Computed values

We ran r²SCAN on HSE06 geometries on the (Al_B + N_B) complex in h-BN (at the measured lattice, charge +1, spin 1/2, about C1 symmetry, nucleus: B with 3 N at 1.43 to 1.47 Å, 2.48 Å from the atom with the most spin) and found that its nuclear quadrupole coupling constant of ¹¹B is 3.48 MHz and its integrated spin magnetization in the atom's Voronoi volume is 0.012 electrons.